formula; symmetry; functional; result
yttrium ruthenium germanide YRu2Ge2; I4/mmm; r²SCAN; "shear modulus 67 GPa; Young's modulus 175 GPa"
Sc4AsTe3; Cmmm; r²SCAN+rVV10; "density 5.50 g/cm³; energy above competing phases 49 meV/atom; cohesive energy 4.82 eV/atom; states at Fermi level 0.54 per eV per atom"